Computed values

[r2SCAN+rVV10] amorphous SiO2 bearing 4.1 fluorine atoms per square nanometer, tricarbonyl(trimethylenemethane)ruthenium adsorbed, 1.45 nm² periodic slab model (remark: one patch of a glass that a learned potential made; the slab has a lower form): shortest distance from the molecule's H to the surface's F = 2.26 Å, net Bader charge of the adsorbed molecule = 0.02 e